Ti3Pt2Zn2 [Cmmm] by DFT-r2SCAN => formation enthalpy -0.66 eV atom⁻¹
Sr2Zn4Ge3Bi [P-4m2] by DFT-r2SCAN => density of electronic states at εF 0.18 per eV per atom